The reaction Si-H* + Hacac → Si-acac* + H2 (Hacac = acetylacetone (enol)) on Si(100)-(2×1):H with one H per dimer atom (10 Pa gas pressure, 1.18 nm² cell) was studied in transition-state theory on optB88-vdW//r2SCAN+rVV10 (remark: not checked against measurements), where its Arrhenius activation energy of desorption of the gaseous product (250 °C) equals 0.01 eV and its log10 of the rate constant of desorption of the gaseous product in s⁻¹ (250 °C) equals 12.3.

the gas-phase dissociative electron attachment e⁻ + SiEt(NMe2)3 → Si(NMe2)3⁻ + C2H5 was studied in PBE0-D3(BJ)//ωB97X-D3(BJ) (remark: not checked against measurements), where its thermochemical threshold energy at 0 K equals 2.65 eV.